At the PBEsol on HSE06 geometries level, ruthenium at the titanium position (RuTi) in rutile TiO2 [P42/mnm] (charge 0, spin 1, about D2h symmetry, nucleus: Ti with 6 O at 1.91 to 1.99 Å, 3.59 Å from the atom with the most spin, mean of 4 alike) (remark: hardly checked against measurements for such a metal) shows an A_iso(⁴⁷Ti) of -0.23 MHz and a ⁴⁷Ti anisotropic hyperfine coupling b (A∥ = a + 2b) of -0.33 MHz.